Calculated properties

Q: What does DFT-PBEsol give for a (110)-oriented surface of RhCoAl2 intermetallic in Fm-3m, #225 (film thickness 8.2 Å)?
A: The computed VBM–CBM gap is 0.00 eV.

Q: What does DFT-HSE06 give for Sc(Ba)× in barium scandium lead oxide (Ba2ScPbO6) in Fm-3m, #225 (30-atom host supercell, chemical potentials taken from the elemental phases) (remark: doubtful: it includes the strain energy of another functional's geometry)?
A: The formation energy is -2.99 eV.

Q: What does DFT-HSE06 give for Rh3GeBi2 in Cmc21?
A: The computed VBM–CBM gap is 0.00 eV.

Task: estimate the AM05 result for Pb(Al) in Ir3RhAl4 intermetallic in I4/mmm, #139 (substituted fraction x = 1/16).
Answer: density of states within about 0.4 eV of the Fermi energy 0.261 states/eV per atom

Task: estimate the DFT-PBEsol result for Br(P) in B3 AlP (doped with 3.7% bromine).
Answer: computed maximum bandgap in the neighbourhood of the Fermi energy 1.450 eV and computed energy separation between the highest filled and lowest empty states 0.181 eV
When undoped AlP (F-43m) is measured, the band gap is 2.45 eV (300 K).

Task: estimate the r2SCAN-L result for W(Ru) in orthorhombic RuB2 (substituted fraction x = 1/8).
Answer: substitutional energy -0.24 eV

Task: estimate the AM05 result for the (100) surface of Sc3Mo4 in I4/mmm (4.8 Å film) (remark: doubtful: it includes the strain energy of another functional's geometry).
Answer: E_surf 2.33 J/m²

Q: What does DFT-PBEsol give for the (001) surface of K2NbCl2Br4 in C2/m (11.8 Å film)?
A: The E_surf is 0.07 J/m².

Q: What does rMS-RPBEl give for a (001)-oriented surface of TiPt intermetallic in Pnma, #62 (film thickness 10.9 Å) (remark: doubtful: it includes the strain energy of another functional's geometry)?
A: The E_surf is 2.10 J/m².

Task: estimate the HISS result for a (001)-oriented surface of cadmium selenide (CdSe) in P4_2/mnm, #136 (film thickness 8.6 Å).
Answer: computed VBM–CBM gap 2.73 eV
In experiments on bulk CdSe (phase not stated), the band gap is 1.7 eV (bulk macrocrystals).

Q: What does DFT (LDA) give for Co(Ni) in Ca4Ni intermetallic in R-3m, #166 (substituted fraction x = 1/7)?
A: The density of states within about 0.4 eV of the Fermi energy is 0.762 states/eV per atom.

Q: What does optB86b-vdW give for Y6NiSiGe in P-6?
A: The density of states within about 0.4 eV of the Fermi energy is 1.260 states/eV per atom.

Q: What does DFT-PBEsol give for Nb(V)× (next to 3 C and 3 N) in V2Nb3CN4 in P3m1, #156 (40-atom host supercell)?
A: The density of states within about 0.4 eV of the Fermi energy is 0.375 states/eV per atom.

Task: estimate the DFT-PBEsol result for the (010) surface of Hf4CN in Cmmm (11.3 Å film).
Answer: workfunction 3.50 eV

Q: What does HSE12 give for a (001)-oriented surface of magnesium silver fluoride (MgAgF4) in P2_1/c, #14 (film thickness 5.4 Å)?
A: The workfunction is 7.48 eV.

Q: What does CAM-B3LYP give for Ac4Se2TeSH4 in C2/m, #12 (remark: doubtful: it includes the strain energy of another functional's geometry)?
A: The excess enthalpy over a mechanical mixture of P-3m1 Ac2SeTeH2 and P-3m1 Ac2SeSH2 is -4.701 meV/atom.

Task: estimate the DFT-HSE06 result for a (10-10)-oriented surface of lanthanum rhodium aluminum germanide (La3RhAl3Ge2) in P-62m, #189 (film thickness 18.7 Å).
Answer: computed VBM–CBM gap 0.00 eV

Task: estimate the DFT-r2SCAN result for Sc(Ti) (next to 4 Pd and 4 Ti) in Ti2PdZn intermetallic in F-43m, #216 (substituted fraction x = 1/16).
Answer: cell length a 6.280 angstrom, doped-site bond distance d_avg, averaged over the 8 nearest neighbours 2.757 angstrom and atomic volume change ΔΩ/Ω0 0.844 %

Task: estimate the DFT-HSE06 result for Mn(Cd) in CdCN2 in R-3m, #166 (doped with 12.5% manganese).
Answer: cell length a 3.546 angstrom, c-axis lattice parameter 14.47 angstrom, doped-site bond distance d_avg, averaged over the 6 nearest neighbours 2.291 angstrom and atomic volume change ΔΩ/Ω0 -1.514 %

Q: What does DFT (LDA) give for a (11-20)-oriented surface of Cd3Mg2SeTe4 in R3m, #160 (film thickness 9.0 Å)?
A: The ionization potential is 5.72 eV.

Q: What does DFT-HSE06 give for a (101)-oriented surface of AuPb3 intermetallic in I-42m, #121 (film thickness 8.0 Å)?
A: The workfunction is 3.71 eV.

Q: What does PBEsol+DMFT give for Mg(Ni) in infinite-layer NiLaO2 (substituted fraction x = 1/8)?
A: The largest lasting magnetic moment of any d shell in the paramagnetic regime is 0.903 Bohr magnetons and the highest instantaneous on-site magnetic moment of the d electrons is 1.094 Bohr magnetons.

Q: What does MS-PBEl give for Pd(Ir) in L12 Ir3Ta (substituted fraction x = 1/24) (remark: doubtful: it includes the strain energy of another functional's geometry)?
A: The substitutional energy is 0.53 eV.

Task: estimate the SCAN+rVV10 result for the (11-20) surface of Mg2Cd3S3Te2 in R3m (4.3 Å film).
Answer: electron affinity χ 3.37 eV

Q: What does r2SCAN+D3(BJ) give for BiSb3S2Se4 in Pm?
A: The compression modulus is 25 GPa.

Task: estimate the DFT-PBEsol result for Al(B) in CrB-type NbB (substituted fraction x = 1/14).
Answer: substitutional energy 2.77 eV

Task: estimate the MS-PBEl result for V(La)× in Ca4La intermetallic in R-3m, #166 (supercell size: 35 atoms, chemical potential limit: Ca-rich) (remark: doubtful: it includes the strain energy of another functional's geometry).
Answer: formation energy 1.35 eV

Q: What does BLYP give for Ga(Si) (4-fold site) in strontium copper zinc silicide (Sr2Cu4ZnSi3) in C222, #21 (substituted fraction x = 1/9)?
A: The density of states within about 0.4 eV of the Fermi energy is 0.408 states/eV per atom.

Q: What does DFT-PBEsol give for a neutral Ru vacancy in RuPtGa2 in P4/mmm (32-atom cell, from the pure elements)?
A: The formation energy is 0.77 eV.

Task: estimate the HISS result for the (11-20) surface of CoNiCu3 in R3m (7.4 Å film).
Answer: computed VBM–CBM gap 0.00 eV

Task: estimate the LDA (VWN) result for a (010)-oriented surface of TaWMo2 intermetallic in Imm2, #44 (film thickness 9.0 Å) (remark: doubtful: it includes the strain energy of another functional's geometry).
Answer: E_surf 3.29 J/m²

Task: estimate the DFT-PBEsol result for a (100)-oriented surface of LiSrBi intermetallic in Pnma, #62 (film thickness 16.2 Å).
Answer: electron affinity χ 3.18 eV